Relaxed structures from a DFT study of interstitial Cl at the perfect 60° dislocation in Si (Fd-3m)

They can include metastable forms and reference structures, such as a clean host or a free molecule. Learned potentials proposed many of the starting structures, and made any amorphous part.

The defect in the dipole's cell (ClSi576, net moment 1 μB), relaxed in r2SCAN:
577
Lattice="18.2425 -18.9558 -1.0481 21.6862 18.9558 0.6063 0 0 15.3992" pbc="T T T"
Si 23.801 -0.398 -0.184
Si 25.94 0.452 -0.191
Si 17.605 -2.761 -0.063
Si 19.844 -16.199 0.008
Si 22.121 -15.401 0.02
Si 20.029 -6.723 0.048
Si 22.235 -5.928 0.045
Si 15.46 -3.598 0.005
Si 22.049 -3.564 -0.039
Si 24.242 -2.741 -0.024
Si 15.56 -15.393 0.065
Si 15.666 -13.054 0.134
Si 22.274 -13.038 0.07
Si 24.542 -12.282 0.11
Si 17.866 -12.236 0.087
Si 17.89 -9.882 0.105
Si 24.567 -9.895 0.106
Si 20.097 -9.083 0.08
Si 13.49 -6.836 0.144
Si 26.76 -6.702 0.115
Si 15.63 -5.951 0.085
Si 28.401 -3.576 0.089
Si 11.29 -3.181 0.141
Cl 30.119 -2.167 0.146
Si 13.537 -9.154 0.174
Si 26.817 -9.112 0.164
Si 29.025 -5.881 0.175
Si 11.337 -9.884 0.342
Si 10.888 -0.932 0.328
Si 32.316 -2.477 0.376
Si 32.488 -0.128 0.45
Si 9.121 -6.142 0.481
Si 38.83 -0.424 0.512
Si 34.711 0.511 0.515
Si 6.906 -6.783 0.603
Si 9.135 -3.855 0.587
Si 35.038 2.821 0.732
Si 4.987 -2.741 0.754
Si 30.798 3.841 0.901
Si 33.028 6.766 0.88
Si 5.437 -0.406 0.966
Si 7.709 0.315 1.034
Si 1.168 0.418 0.972
Si 30.811 6.127 1.003
Si 8.404 2.623 1.131
Si 28.593 9.866 1.141
Si 29.069 0.897 1.153
Si 28.646 3.143 1.346
Si 10.84 3.292 1.34
Si 10.841 5.746 1.294
Si 26.439 6.811 1.337
Si 13.087 9.062 1.313
Si 26.396 9.131 1.307
Si 24.299 13.07 1.348
Si 17.675 5.911 1.433
Si 24.295 5.936 1.397
Si 13.092 6.635 1.359
Si 19.887 6.708 1.432
Si 19.836 9.07 1.401
Si 15.344 9.854 1.375
Si 22.046 9.876 1.377
Si 15.407 12.245 1.374
Si 22.094 12.235 1.395
Si 17.677 13.015 1.414
Si 24.458 15.422 1.417
Si 15.617 2.726 1.495
Si 22.304 2.75 1.543
Si 17.826 3.546 1.515
Si 24.455 3.583 1.479
Si 17.883 15.378 1.466
Si 20.152 16.191 1.476
Si 13.967 -0.456 1.674
Si 20.521 -0.411 1.727
Si 27.172 -0.292 1.744
Si 16.105 0.389 1.662
Si 22.698 0.407 1.735
Si 18.789 -15.394 1.95
Si 18.726 -3.569 1.88
Si 14.362 -2.807 1.925
Si 20.904 -2.76 1.871
Si 16.561 -16.23 1.976
Si 18.94 -13.037 2.004
Si 21.174 -12.239 1.998
Si 21.208 -9.875 2.007
Si 16.792 -9.097 2.037
Si 23.441 -9.092 2.024
Si 16.724 -6.745 2.012
Si 23.381 -6.717 1.986
Si 18.906 -5.929 1.967
Si 25.606 -5.904 2.032
Si 12.353 -3.91 2.045
Si 25.376 -3.528 1.98
Si 14.588 -12.26 2.069
Si 14.609 -9.925 2.096
Si 27.966 -9.922 2.111
Si 30.22 -6.618 2.147
Si 12.427 -6.192 2.121
Si 27.566 -2.647 2.071
Si 32.528 -5.891 2.239
Si 10.233 -9.165 2.305
Si 31.224 0.714 2.256
Si 10.222 -6.864 2.365
Si 32.796 -3.518 2.394
Si 35.106 -2.752 2.382
Si 8.117 -2.948 2.546
Si 35.575 -0.412 2.456
Si 37.83 0.388 2.468
Si 5.859 -5.96 2.551
Si 5.931 -3.633 2.648
Si 33.984 3.623 2.677
Si 10.841 -0.899 2.773
Si 31.775 2.945 2.761
Si 34.065 5.951 2.778
Si 2.205 -0.395 2.9
Si 4.486 0.412 2.937
Si 8.564 -0.666 2.955
Si 4.966 2.747 2.994
Si 29.716 6.826 2.978
Si 29.694 9.129 3.037
Si 7.306 3.468 3.059
Si 7.422 5.858 3.093
Si 27.552 6.042 3.244
Si 9.708 6.599 3.196
Si 11.958 9.9 3.218
Si 25.307 9.934 3.226
Si 12.146 2.627 3.321
Si 14.284 5.878 3.305
Si 16.519 6.689 3.345
Si 23.189 6.727 3.321
Si 16.482 9.067 3.311
Si 23.135 9.081 3.296
Si 18.72 9.855 3.327
Si 18.778 12.222 3.339
Si 25.339 12.261 3.259
Si 21.016 13.028 3.332
Si 25.558 2.793 3.419
Si 14.391 3.495 3.383
Si 21.171 3.558 3.449
Si 27.648 3.715 3.373
Si 21.005 5.916 3.364
Si 21.207 15.386 3.395
Si 23.442 16.225 3.373
Si 12.681 0.307 3.501
Si 18.987 2.75 3.462
Si 17.21 -0.422 3.63
Si 19.372 0.403 3.624
Si 23.908 -0.387 3.683
Si 26.084 0.481 3.683
Si 22.041 -3.561 3.831
Si 17.614 -2.765 3.797
Si 19.851 -16.192 3.864
Si 15.495 -15.429 3.904
Si 22.123 -15.388 3.873
Si 22.28 -13.025 3.921
Si 17.849 -12.251 3.936
Si 20.092 -9.087 3.931
Si 20.029 -6.724 3.898
Si 15.629 -5.956 3.942
Si 22.237 -5.926 3.901
Si 15.47 -3.602 3.852
Si 11.211 -3 3.853
Si 24.233 -2.739 3.876
Si 15.641 -13.077 3.975
Si 24.549 -12.264 3.959
Si 17.883 -9.892 3.955
Si 24.586 -9.875 3.956
Si 26.84 -9.079 4.015
Si 13.503 -6.874 4.049
Si 26.818 -6.657 3.97
Si 29.069 -5.771 4.035
Si 29.056 -3.332 3.957
Si 13.54 -9.184 4.054
Si 11.334 -9.905 4.199
Si 31.512 -2.617 4.184
Si 32.101 -0.29 4.206
Si 9.13 -6.097 4.318
Si 34.445 0.417 4.33
Si 6.916 -6.757 4.444
Si 9.128 -3.797 4.409
Si 38.85 -0.431 4.38
Si 5.013 -2.743 4.622
Si 34.953 2.741 4.567
Si 33.019 6.743 4.74
Si 1.161 0.426 4.823
Si 30.814 3.781 4.772
Si 5.54 -0.418 4.859
Si 30.805 6.081 4.863
Si 7.881 0.293 4.973
Si 8.437 2.629 4.993
Si 28.597 9.89 4.985
Si 10.847 5.75 5.15
Si 26.426 6.853 5.133
Si 26.392 9.164 5.128
Si 10.855 3.3 5.199
Si 24.297 5.94 5.24
Si 13.095 6.637 5.209
Si 13.086 9.061 5.166
Si 15.342 9.855 5.226
Si 22.047 9.876 5.229
Si 15.393 12.245 5.229
Si 22.096 12.236 5.25
Si 24.305 13.065 5.211
Si 15.606 2.727 5.342
Si 28.727 2.977 5.325
Si 24.447 3.584 5.331
Si 17.671 5.909 5.285
Si 19.884 6.705 5.285
Si 19.835 9.069 5.254
Si 17.669 13.012 5.265
Si 17.9 15.372 5.349
Si 24.474 15.42 5.284
Si 20.159 16.187 5.34
Si 22.297 2.756 5.387
Si 17.821 3.542 5.366
Si 13.832 -0.501 5.495
Si 15.998 0.379 5.496
Si 20.538 -0.411 5.558
Si 22.702 0.413 5.552
Si 18.726 -3.573 5.74
Si 20.9 -2.76 5.732
Si 27.247 -0.318 5.677
Si 16.533 -16.234 5.814
Si 18.771 -15.399 5.795
Si 21.172 -12.238 5.848
Si 23.401 -6.706 5.835
Si 18.912 -5.931 5.819
Si 12.277 -3.741 5.807
Si 25.52 -3.51 5.791
Si 14.36 -2.81 5.761
Si 27.775 -2.638 5.847
Si 18.935 -13.04 5.852
Si 14.6 -12.279 5.924
Si 21.213 -9.871 5.856
Si 16.795 -9.098 5.888
Si 23.45 -9.084 5.872
Si 16.731 -6.744 5.863
Si 12.377 -6.065 5.937
Si 25.634 -5.891 5.875
Si 14.625 -9.954 5.956
Si 27.971 -9.916 5.96
Si 30.223 -6.615 5.985
Si 10.236 -9.146 6.146
Si 32.511 -5.87 6.088
Si 32.642 -3.481 6.123
Si 10.212 -6.843 6.205
Si 34.996 -2.753 6.189
Si 31.385 0.652 6.223
Si 35.492 -0.422 6.251
Si 37.776 0.386 6.288
Si 5.878 -5.957 6.407
Si 8.183 -2.948 6.418
Si 29.103 0.874 6.403
Si 5.981 -3.626 6.51
Si 34.016 3.619 6.538
Si 31.827 2.934 6.636
Si 34.079 5.946 6.632
Si 2.189 -0.391 6.733
Si 4.448 0.426 6.748
Si 4.968 2.754 6.837
Si 29.71 6.845 6.816
Si 8.77 -0.724 6.912
Si 7.308 3.486 6.9
Si 7.423 5.87 6.938
Si 29.698 9.146 6.877
Si 9.709 6.608 7.045
Si 27.581 3.886 7.135
Si 27.505 6.169 7.06
Si 23.142 9.081 7.145
Si 11.958 9.907 7.069
Si 25.326 9.908 7.087
Si 25.359 12.246 7.115
Si 12.149 2.595 7.18
Si 14.388 3.485 7.237
Si 14.28 5.87 7.157
Si 21.013 5.915 7.214
Si 16.513 6.686 7.196
Si 23.199 6.727 7.17
Si 16.477 9.065 7.161
Si 18.715 9.853 7.177
Si 18.768 12.219 7.19
Si 21.007 13.024 7.183
Si 23.429 16.229 7.22
Si 18.989 2.75 7.312
Si 25.564 2.793 7.256
Si 21.175 3.556 7.301
Si 21.203 15.381 7.252
Si 17.206 -0.416 7.444
Si 12.746 0.281 7.425
Si 23.817 -0.4 7.516
Si 19.382 0.403 7.452
Si 25.959 0.442 7.507
Si 17.591 -2.76 7.636
Si 19.844 -16.198 7.708
Si 22.123 -15.395 7.72
Si 20.034 -6.723 7.748
Si 22.244 -5.925 7.746
Si 15.449 -3.599 7.705
Si 22.086 -3.56 7.662
Si 24.297 -2.738 7.68
Si 15.502 -15.435 7.765
Si 15.645 -13.084 7.834
Si 22.282 -13.029 7.769
Si 17.849 -12.25 7.787
Si 24.552 -12.266 7.81
Si 17.886 -9.892 7.805
Si 24.591 -9.873 7.806
Si 20.096 -9.085 7.78
Si 13.488 -6.837 7.843
Si 26.834 -6.648 7.818
Si 15.626 -5.951 7.785
Si 29.092 -3.305 7.836
Si 11.29 -3.181 7.84
Si 13.535 -9.154 7.873
Si 26.845 -9.073 7.865
Si 29.087 -5.757 7.883
Si 11.336 -9.884 8.042
Si 10.889 -0.932 8.029
Si 31.541 -2.631 8.055
Si 32.25 -0.326 8.145
Si 9.12 -6.141 8.181
Si 38.819 -0.428 8.211
Si 34.527 0.395 8.216
Si 6.907 -6.784 8.303
Si 9.135 -3.855 8.287
Si 34.969 2.73 8.429
Si 4.997 -2.742 8.453
Si 30.803 3.837 8.597
Si 33.028 6.766 8.579
Si 5.444 -0.407 8.665
Si 7.714 0.315 8.733
Si 1.16 0.419 8.671
Si 30.813 6.124 8.701
Si 8.408 2.623 8.831
Si 28.594 9.865 8.84
Si 29.055 0.906 8.852
Si 28.648 3.155 9.039
Si 10.842 3.293 9.04
Si 10.842 5.746 8.994
Si 26.44 6.811 9.039
Si 13.084 9.061 9.013
Si 26.396 9.131 9.009
Si 24.3 13.067 9.047
Si 17.674 5.911 9.132
Si 24.296 5.933 9.096
Si 13.091 6.636 9.058
Si 19.886 6.707 9.131
Si 19.836 9.068 9.1
Si 15.337 9.863 9.074
Si 22.047 9.873 9.075
Si 22.095 12.231 9.093
Si 15.386 12.257 9.072
Si 17.659 13.02 9.112
Si 24.471 15.418 9.115
Si 15.616 2.727 9.194
Si 22.306 2.75 9.24
Si 17.824 3.547 9.214
Si 24.459 3.58 9.176
Si 17.834 15.385 9.163
Si 20.121 16.191 9.175
Si 13.966 -0.456 9.373
Si 20.523 -0.41 9.422
Si 16.103 0.39 9.361
Si 22.701 0.408 9.428
Si 20.896 -2.761 9.548
Si 27.185 -0.291 9.457
Si 18.778 -15.396 9.643
Si 18.72 -3.571 9.568
Si 25.523 -3.499 9.636
Si 14.357 -2.807 9.626
Si 16.546 -16.239 9.667
Si 18.939 -13.037 9.7
Si 21.174 -12.235 9.694
Si 21.216 -9.869 9.703
Si 16.789 -9.1 9.734
Si 23.452 -9.08 9.719
Si 16.722 -6.748 9.709
Si 23.405 -6.701 9.68
Si 18.903 -5.93 9.662
Si 25.639 -5.883 9.715
Si 12.35 -3.91 9.746
Si 27.772 -2.607 9.699
Si 14.581 -12.266 9.766
Si 14.607 -9.929 9.794
Si 27.971 -9.921 9.808
Si 30.224 -6.622 9.83
Si 12.426 -6.192 9.821
Si 32.512 -5.88 9.948
Si 10.232 -9.164 10.004
Si 32.64 -3.494 9.996
Si 31.185 0.707 9.966
Si 10.221 -6.864 10.066
Si 34.997 -2.759 10.051
Si 35.531 -0.434 10.133
Si 8.121 -2.948 10.248
Si 37.795 0.382 10.151
Si 5.86 -5.961 10.251
Si 5.936 -3.634 10.348
Si 33.971 3.61 10.37
Si 10.843 -0.899 10.474
Si 31.766 2.933 10.463
Si 34.061 5.941 10.474
Si 2.212 -0.396 10.59
Si 4.49 0.413 10.632
Si 8.566 -0.666 10.655
Si 4.969 2.748 10.69
Si 29.717 6.823 10.676
Si 29.694 9.127 10.737
Si 7.308 3.47 10.757
Si 7.425 5.86 10.79
Si 27.553 6.037 10.945
Si 9.709 6.601 10.895
Si 11.957 9.902 10.918
Si 25.308 9.932 10.927
Si 12.147 2.627 11.021
Si 14.284 5.878 11.004
Si 16.518 6.69 11.044
Si 23.19 6.726 11.019
Si 16.48 9.069 11.005
Si 23.135 9.08 10.994
Si 18.719 9.855 11.023
Si 18.774 12.221 11.03
Si 25.341 12.26 10.959
Si 21.014 13.026 11.027
Si 25.558 2.794 11.12
Si 14.392 3.495 11.083
Si 21.171 3.558 11.146
Si 27.653 3.709 11.074
Si 21.005 5.916 11.063
Si 21.215 15.384 11.072
Si 23.448 16.224 11.061
Si 12.683 0.307 11.201
Si 18.987 2.749 11.16
Si 17.209 -0.422 11.327
Si 19.372 0.402 11.319
Si 23.905 -0.386 11.376
Si 26.081 0.482 11.383
Si 15.47 -3.603 11.548
Si 22.038 -3.563 11.487
Si 17.613 -2.766 11.489
Si 24.229 -2.743 11.484
Si 19.851 -16.193 11.553
Si 15.492 -15.431 11.599
Si 22.123 -15.388 11.566
Si 22.28 -13.025 11.616
Si 17.848 -12.252 11.632
Si 20.091 -9.089 11.625
Si 20.027 -6.726 11.59
Si 15.628 -5.957 11.639
Si 22.234 -5.928 11.585
Si 11.212 -3 11.556
Si 15.64 -13.078 11.67
Si 24.549 -12.265 11.655
Si 17.882 -9.894 11.651
Si 24.586 -9.875 11.652
Si 26.84 -9.079 11.711
Si 13.502 -6.876 11.747
Si 26.82 -6.658 11.662
Si 29.071 -5.771 11.721
Si 29.057 -3.33 11.695
Si 13.539 -9.186 11.752
Si 11.333 -9.907 11.896
Si 31.518 -2.62 11.915
Si 32.097 -0.291 11.91
Si 9.13 -6.096 12.018
Si 38.853 -0.432 12.049
Si 34.444 0.414 12.023
Si 6.916 -6.757 12.145
Si 9.128 -3.797 12.112
Si 5.013 -2.743 12.319
Si 34.949 2.739 12.261
Si 33.017 6.741 12.435
Si 1.163 0.426 12.507
Si 30.81 3.778 12.473
Si 5.54 -0.418 12.556
Si 30.803 6.078 12.563
Si 7.881 0.293 12.672
Si 8.437 2.628 12.691
Si 28.597 9.89 12.684
Si 10.847 5.749 12.848
Si 26.427 6.85 12.834
Si 26.393 9.162 12.829
Si 10.855 3.3 12.899
Si 24.296 5.942 12.94
Si 13.095 6.636 12.909
Si 13.087 9.059 12.861
Si 15.343 9.854 12.923
Si 22.047 9.876 12.927
Si 15.396 12.244 12.918
Si 22.096 12.236 12.944
Si 24.305 13.065 12.908
Si 15.607 2.726 13.041
Si 28.728 2.958 13.029
Si 24.444 3.588 13.029
Si 17.671 5.908 12.983
Si 19.885 6.705 12.984
Si 19.835 9.069 12.951
Si 17.673 13.01 12.96
Si 17.908 15.37 12.973
Si 24.473 15.42 12.977
Si 20.165 16.186 13.004
Si 22.296 2.755 13.085
Si 17.822 3.541 13.065
Si 13.834 -0.502 13.195
Si 16 0.378 13.196
Si 22.697 0.412 13.247
Si 20.534 -0.412 13.254
Si 18.731 -3.573 13.428
Si 25.361 -3.545 13.432
Si 20.907 -2.761 13.408
Si 27.551 -2.688 13.442
Si 27.226 -0.32 13.389
Si 16.548 -16.226 13.504
Si 18.782 -15.398 13.488
Si 18.936 -13.04 13.548
Si 21.171 -12.243 13.544
Si 23.373 -6.725 13.527
Si 18.913 -5.93 13.514
Si 12.282 -3.741 13.508
Si 14.365 -2.811 13.462
Si 14.604 -12.276 13.621
Si 21.203 -9.879 13.552
Si 16.797 -9.096 13.585
Si 23.437 -9.099 13.567
Si 16.732 -6.743 13.56
Si 12.379 -6.066 13.637
Si 25.597 -5.916 13.553
Si 14.626 -9.951 13.653
Si 27.969 -9.916 13.656
Si 30.228 -6.612 13.663
Si 32.814 -3.505 13.74
Si 10.236 -9.147 13.845
Si 32.536 -5.883 13.797
Si 10.213 -6.844 13.905
Si 35.121 -2.751 13.855
Si 35.546 -0.403 13.928
Si 31.412 0.662 13.928
Si 37.816 0.391 13.971
Si 5.876 -5.956 14.107
Si 8.179 -2.948 14.12
Si 29.115 0.853 14.108
Si 5.976 -3.624 14.211
Si 34.023 3.629 14.234
Si 31.831 2.949 14.342
Si 34.08 5.955 14.328
Si 2.184 -0.391 14.424
Si 4.446 0.424 14.443
Si 4.965 2.753 14.533
Si 29.708 6.845 14.516
Si 8.767 -0.724 14.613
Si 7.306 3.484 14.598
Si 7.421 5.869 14.635
Si 29.697 9.146 14.576
Si 9.709 6.607 14.743
Si 27.583 3.875 14.837
Si 27.506 6.16 14.76
Si 23.14 9.083 14.845
Si 11.962 9.905 14.766
Si 25.324 9.909 14.786
Si 25.357 12.248 14.814
Si 12.149 2.595 14.879
Si 14.388 3.484 14.937
Si 14.28 5.87 14.857
Si 21.013 5.915 14.914
Si 16.515 6.684 14.895
Si 23.198 6.729 14.87
Si 16.48 9.063 14.857
Si 18.717 9.853 14.875
Si 18.775 12.219 14.883
Si 21.011 13.025 14.879
Si 21.198 15.383 14.932
Si 23.426 16.23 14.911
Si 18.99 2.749 15.011
Si 25.557 2.801 14.956
Si 21.175 3.555 15.001
Si 17.208 -0.418 15.144
Si 12.746 0.28 15.125
Si 19.384 0.401 15.152
